Simulation summary

r2SCAN meta-GGA gives L12 HfIr3 (100) (2 Ir termination above HfIr) a WF of 5.05 eV. r2SCAN meta-GGA predicts that the (101) surface of Sr2RhO4 (I4/mmm) (ending in half a plane of O over RhO) has a WF of 5.29 eV. r2SCAN meta-GGA predicts that the (110) surface of UCu4Al8 (I4/mmm) (ending in 2 Cu over 2 Al) has a WF of 4.25 eV. r2SCAN meta-GGA predicts that BaSr2Ca (110) (Fm-3m) (BaSr2Ca termination above BaSr2Ca) has a WF of 2.60 eV. r²SCAN+rVV10 predicts that the (101) surface of Ba2SrAs4 (Fdd2) (ending in 2 As over Sr) has a WF of 3.72 eV. r2SCAN meta-GGA predicts that the (100) surface of Heusler Co2ZrSn (Fm-3m) (ending in ZrSn over 2 Co) has a WF of 3.62 eV. r2SCAN meta-GGA predicts that Hf2Zr2C3 (100) (C2/m) (C termination above Zr) has a WF of 5.52 eV. r²SCAN+rVV10 predicts that La2BiN (001) (P4/nmm) (La termination above Bi) has a WF of 3.61 eV. r2SCAN meta-GGA gives Hf2MnFe3 (10-11) (R-3m) (MnFe2 termination above Hf) a WF of 4.10 eV. r2SCAN meta-GGA gives the (001) surface of Zr4N3 (I4/mmm) (ending in Zr over 2 N) a WF of 2.30 eV. r2SCAN meta-GGA predicts that Co7Ni3 (001) (Amm2) (CoNi termination above CoNi and 2 Co) has a WF of 4.64 eV. r2SCAN meta-GGA predicts that WCo3 (0001) (P-6m2) (Co termination above Co and W) has a WF of 4.58 eV. r2SCAN meta-GGA predicts that half-Heusler TiIrSb (111) (Sb termination above Ir) has a WF of 4.58 eV. r2SCAN meta-GGA predicts that ScHfAu2Ga2 (10-10) (P-6m2) (2 Ga termination above ScHf) has a WF of 4.87 eV. r2SCAN meta-GGA gives Nd2Zn6Ge3 (10-10) (P-62m) (Ge termination above Nd) a WF of 3.49 eV. r²SCAN+rVV10 gives Nb3Te4 (11-20) (P63/m) (Te termination above Nb (out of NbTe2), NbTe (out of NbTe2) and Te) a WF of 4.17 eV. r2SCAN meta-GGA gives La4V5Si4O22 (001) (C2/m) (a half layer of O termination above 2 O and 4 V) a WF of 4.23 eV. r2SCAN meta-GGA predicts that the (010) surface of Ca2Pd2Ge (Fdd2) (ending in half a plane of Ge over Ca) has a WF of 3.24 eV. r²SCAN+rVV10 gives the (110) surface of In4Sb3Se (I-42m) (ending in In2SbSe over In2Sb2) a WF of 4.05 eV. r2SCAN meta-GGA gives the (01-12) surface of Ti5Si2C3 (R-3m) (ending in Si over Ti, Ti, C and TiC) a WF of 4.06 eV. r2SCAN meta-GGA gives PtTi4S8 (31-2) (C2/m) (Pt termination above 2 S) a WF of 5.23 eV. r2SCAN meta-GGA predicts that Heusler Ni2VAl (111) (a half layer of Al termination above Ni) has a WF of 4.56 eV. r2SCAN meta-GGA predicts that the (100) surface of Pt5InSi (P4/mmm) (ending in Pt3Si over Pt2In) has a WF of 5.36 eV. r²SCAN+rVV10 gives Zr5Te8 (001) (C2/m) (Te termination above Te and 2 Zr) a WF of 5.01 eV.